Computed values

According to HSE06+rVV10 on r2SCAN+rVV10 geometries, a single Li atom adsorbed on a free-standing 1H-MoS2 monolayer containing one substitutional Re at one Mo site (remark: the same calculation in r2SCAN+rVV10 missed its lab check) has an E_ads at the most favorable site, referenced to the isolated atom, positive for binding of 2.21 eV, an energy at the penetration transition state, referenced to the free atom of 0.78 eV, an energy at the most stable site relative to an adatom on the pristine sheet of -0.28 eV and a transition-state energy for passing through the sheet, relative to an adatom on the pristine sheet of 2.71 eV.
At the RPBE on rescaled r2SCAN geometries level, the B-S pair (interstitial B and S on Cu's site) in Cu (space group Fm-3m) (108-site supercell, 3.45 Å apart, sharing no host neighbours, B beside 6 Cu) (remark: not checked against measurements; the lone B has another site of nearly the same energy) shows a binding energy (positive for attraction) of 0.059 eV.
According to rev-vdW-DF2 on r2SCAN+rVV10 geometries, single V atom on S-deficient freestanding monolayer 1H-WS2, one S atom removed from the top surface (remark: the same calculation in r2SCAN+rVV10 missed its lab check) has an E_ads at the most favorable site, referenced to the isolated atom, positive for binding of 4.09 eV, an energy at the penetration transition state, referenced to the free atom of -0.05 eV, an energy at the most stable site relative to an adatom on the pristine sheet of -1.88 eV and a transition-state energy for passing through the sheet, relative to an adatom on the pristine sheet of 2.16 eV.
At the PBEsol on rescaled r2SCAN geometries level, the Ti-C pair (Ti on Ir's site and interstitial C) in cubic Ir (space group No. 225) (supercell with 108 lattice sites) (remark: not checked against measurements; the interaction reaches far, so further shells and periodic images may matter) shows an Eb of the most stable configuration found (Eb > 0 for attraction) of 0.310 eV.
According to rev-vdW-DF2 on r2SCAN+rVV10 geometries, an isolated Pt adatom on free-standing graphene containing a Stone-Wales defect (remark: the same calculation in r2SCAN+rVV10 missed its lab check) has an E_ads at the most favorable site, referenced to the isolated atom, positive for binding of 2.51 eV, an energy at the penetration transition state, referenced to the free atom of 1.59 eV, an energy at the most stable site relative to an adatom on the pristine sheet of -0.66 eV and a transition-state energy for passing through the sheet, relative to an adatom on the pristine sheet of 3.45 eV.
At the r2SCAN+rVV10 level, Cu/1T-ZrS2 monolayer with one upper-face S monovacancy (one Cu atom, no substrate) (remark: this method missed its lab check) shows an E_ads at the most favorable site, referenced to the isolated atom, positive for binding of 3.31 eV, an energy at the penetration transition state, referenced to the free atom of -1.94 eV, a relative energy of the deepest site (zero: Cu atom in its bulk) of 0.83 eV, a ΔETS for passing through the sheet (ref. bulk Cu) of 2.20 eV, an energy at the most stable site relative to an adatom on the pristine sheet of -0.06 eV and a transition-state energy for passing through the sheet, relative to an adatom on the pristine sheet of 1.31 eV.
At the HSE06-D3(BJ) on r2SCAN+rVV10 geometries level, a single O atom interacting with a perfect free-standing graphene monolayer (remark: barely checked against measurements) shows a binding energy Eb at the lowest-energy site (with respect to the isolated atom, positive for binding) of 1.60 eV and an energy relative to ½ O2 (at its deepest site) of 1.08 eV.
According to r2SCAN+rVV10, one Ag atom on free-standing monolayer 1H-MoSe2 with two Se vacancies, one in each face and as close as they can be (remark: this method missed its lab check) has an E_ads at the most favorable site, referenced to the isolated atom, positive for binding of 2.50 eV, an energy at the penetration transition state, referenced to the free atom of 0.19 eV, a relative energy of the deepest site (zero: Ag atom in its bulk) of 0.67 eV, a ΔETS for passing through the sheet (ref. bulk Ag) of 3.36 eV, an energy at the most stable site relative to an adatom on the pristine sheet of -1.65 eV and a transition-state energy for passing through the sheet, relative to an adatom on the pristine sheet of 1.04 eV.
According to DFT-r2SCAN, the Pt-Pt pair (Pt on Ni's site) in orthorhombic NiSi (space group No. 62) (MnP structure, 96-atom host supercell, relaxed distance 2.74 Å, ideal site distance 2.65 Å, 3 common host neighbors) (remark: not checked against measurements) has a binding energy (positive for attraction) of -0.047 eV.
At the r2SCAN+rVV10 level, one Mg atom on a free-standing trigonal-prismatic (1H) WSe2 monolayer missing one Se atom from its upper face (remark: this method missed its lab check) shows an E_ads at the most favorable site, referenced to the isolated atom, positive for binding of 1.50 eV, a relative energy of the deepest site (zero: Mg atom in its bulk) of 0.32 eV and an energy at the most stable site relative to an adatom on the pristine sheet of -1.23 eV.
At the HSE06+rVV10 on r2SCAN+rVV10 geometries level, one Zn atom on unsupported monolayer h-BN with a di-vacancy defect (remark: the same calculation in r2SCAN+rVV10 missed its lab check) shows an E_ads at the most favorable site, referenced to the isolated atom, positive for binding of 5.58 eV and an energy at the most stable site relative to an adatom on the pristine sheet of -5.44 eV.
According to PBEsol on rescaled r2SCAN geometries, the N-O pair (N off-centre on a vacant Ni site and O off-centre on a vacant Ni site) in cubic NiAl (space group No. 221) (isostructural with CsCl, 108 atomic sites per supercell) (remark: not checked against measurements; may include binding to the vacancies beside the guests; the two sharing one site, which wasn't tried, may be lower; the interaction reaches far, so further shells and periodic images may matter) has an Eb of the most stable configuration found (Eb > 0 for attraction) of 1.249 eV.